Calculated properties

Be2Si2As3P in Pm / PBEsol / density of states within about 0.4 eV of the Fermi energy: 0.085 states/eV per atom
CrHf2CN2 in P3m1, Pb substitutional on Hf (Pb_{Hf}) (next to 3 C and 3 N), 12.5% Pb / AM05 / density of states within about 0.4 eV of the Fermi energy: 0.319 states/eV per atom / spin polarization near EF: 4.64 % / total magnetization of the cell: 9.024 μ_B / maximum site-projected spin moment: 2.292 μ_B